Hf$_2$Ti$_2$CN$_3$ (R$\bar{3}$m, No. 166)
functional: PET-MAD-S 1.6 (machine-learned potential)
remark: without LO-TO splitting
ω$_{max}$(Γ): 600 1/cm

SnGeO$_4$ (Pmn2$_1$, No. 31), neutral O vacancy (next to 3 Sn), 24-atom supercell, referenced to the pure elements
functional: DFT (PBEsol)
formation energy: 3.9 eV

YNbO$_4$ (P2/c, No. 13), (001)-oriented surface, 5.3-Å-thick slab
functional: PW91
remark: doubtful: it includes the strain energy of another functional's geometry
surface energy γ: 0.8 J m-2

TlBiSeTe (R3m, No. 160), (11$\bar{2}$0)-oriented surface, 6.6-Å-thick slab
functional: HSE06@PBE
ionisation energy: 4.6 eV

Ag (R$\bar{3}$m, No. 166), (0001)-oriented surface, 14.0-Å-thick slab
functional: revPBE
workfunction: 4.3 eV
observed: Ag (fcc, Fm-3m): work function = 4.31 eV (thermionic)

Sc$_4$YN$_5$ (C2/m, No. 12)
functional: PET-MAD-S 1.6 (machine-learned potential)
volume per atom: 12 A^3/atom

HfTiN2 (Pmmm), S substituting for N (next to 2 Hf and 4 Ti), under +0.5% of biaxial strain in the (100) plane ({110} on the underlying cubic axes), 1 in 16
functional: PET-OMat-S (machine-learned potential)
energy of substitution: 2.3 eV

Cd2HgZnTe4 (P3m1), neutral Hg-on-Cd antisite (site 2 of 2), 32-atom cell
functional: r2SCAN meta-GGA
theoretical maximum gap around the Fermi energy: 0.549 eV
theoretical occupied-unoccupied gap: 0.549 eV

TiNbSi$_2$ (Immm, No. 71)
functional: DFT (PBEsol)
formation enthalpy: -0.5 eV per atom

fluorite-type LuH$_2$ (Fm$\bar{3}$m, No. 225), (111)-oriented surface, 11.6-Å-thick slab
functional: DFT (PBE)
workfunction: 3.0 eV

Mg$_2$CdZnTe$_4$ (Cm, No. 8), neutral Te vacancy (next to 3 Mg and 1 Zn), 32-atom host supercell
functional: AM05
theoretical maximum gap around the Fermi energy: 0.989 eV
theoretical occupied-unoccupied gap: 0.989 eV

1T-HfS2 (P-3m1)
functional: PBE+D3(BJ)
theoretical minimum direct band gap: 1.785 eV

Au$_3$CuSn$_4$ (C2/m, No. 12), (100)-oriented surface, 5.4-Å-thick slab
functional: SevenNet-0 (machine-learned potential)
surface energy γ: 0.6 J m-2

Zr2Ti3 (Cm), neutral Zr-on-Ti antisite (site 4 of 6), 30-atom cell, Ti-rich
functional: r2SCAN+rVV10
remark: doubtful: it includes the strain energy of another functional's geometry
formation energy: 0.0 eV

Mg$_2$SnSiO$_6$ (R3, No. 146), substitutional Al impurity at the Si site, 1 in every 4 substituted
functional: DFT (PBE)
energy of substitution: 1.5 eV

HfZrSn$_2$S$_8$ (Pm, No. 6)
functional: r2SCAN+D3(BJ)
formation enthalpy: -1.2 eV per atom